Compound; Case; Theory; Result
[Al(C6H16NO3)(OH)(H2O)4]³⁺ complex in water; "octahedral, singlet, ligand bound by 1 alcohol OH, protonated at alcohol O ×2, amine N and coordinated alcohol O; ligand, in any protonation state: triethanolamine"; ωB97M-V/SMD//B3LYP-D4 with no outer waters; "IAO partial charge of Al 1.51 e; intrinsic atomic orbital charge on the triethanolamine ligand 1.30 e; IAO charge per coordinated H2O (avg.) 0.18 e; net charge of the coordinated OH group in the intrinsic atomic orbital basis -0.54 e; IAO charge on the most positive H 0.453 e"
[Al(C3H2O4)(H2O)4]+ in water; "octahedral, singlet, ligand bound by 2 carboxyl O; ligand, in any protonation state: malonate"; ωB97M-V/SMD//B3LYP-D4 with no outer waters; "IAO partial charge of Al 1.51 e; intrinsic atomic orbital charge on the malonate ligand -1.38 e; IAO charge per coordinated H2O (avg.) 0.22 e; IAO charge on the most positive H 0.456 e"
[Al(C2O4)(H2O)4]+ in water; "octahedral, singlet, ligand bound by 2 carboxyl O; ligand, in any protonation state: oxalate"; ωB97M-V/SMD//B3LYP-D4 with no outer waters; "IAO partial charge of Al 1.54 e; intrinsic atomic orbital charge on the oxalate ligand -1.43 e; IAO charge per coordinated H2O (avg.) 0.22 e; IAO charge on the most positive H 0.460 e"
Al(C6H5O2)(H2O)4²⁺ (aq); "octahedral, singlet, ligand bound by 1 phenolic O and 1 phenolic OH, protonated at coordinated phenolic O; ligand, in any protonation state: catecholate"; ωB97M-V/SMD//B3LYP-D4 with no outer waters; "IAO partial charge of Al 1.54 e; intrinsic atomic orbital charge on the catecholate ligand -0.45 e; IAO charge per coordinated H2O (avg.) 0.23 e; IAO charge on the most positive H 0.461 e"
[Al(C4H4O6)(H2O)4]+ in water; "octahedral, singlet, ligand bound by 1 alcohol O and 1 carboxyl O, protonated at alcohol O and carboxyl O; ligand, in any protonation state: L-tartrate"; ωB97M-V/SMD//B3LYP-D4 with no outer waters; "IAO partial charge of Al 1.50 e; intrinsic atomic orbital charge on the L-tartrate ligand -1.30 e; IAO charge per coordinated H2O (avg.) 0.20 e; IAO charge on the most positive H 0.456 e"
[Al(C2H6O7P2)(H2O)5]+ in water; "octahedral, singlet, ligand bound by 1 phosphoryl O, protonated at alcohol O and phosphoryl O ×2; ligand, in any protonation state: 1-hydroxyethane-1,1-diphosphonate"; ωB97M-V/SMD//B3LYP-D4 with no outer waters; "IAO partial charge of Al 1.51 e; intrinsic atomic orbital charge on the 1-hydroxyethane-1,1-diphosphonate ligand -1.38 e; IAO charge per coordinated H2O (avg.) 0.17 e; IAO charge on the most positive H 0.454 e"
aqueous-phase [Al(C2H3O2)3(H2O)3]; "octahedral, singlet, ligand bound by 3 carboxyl O; ligand, in any protonation state: acetate"; ωB97M-V/SMD//B3LYP-D4 with no outer waters; "IAO partial charge of Al 1.45 e; mean intrinsic atomic orbital charge per acetate ligand -0.58 e; IAO charge per coordinated H2O (avg.) 0.10 e; IAO charge on the most positive H 0.434 e"